| compound | space group | theory | result |
|---|---|---|---|
| Al2Ta3W3 | #25 | r²SCAN+SOC | ΔEf -0.14 eV per atom |
| As4Ga5Sb | #82 | DSH | calculated widest DOS gap near the Fermi level EF 1.418 eV; calculated E_gap (HOMO-LUMO) 1.418 eV |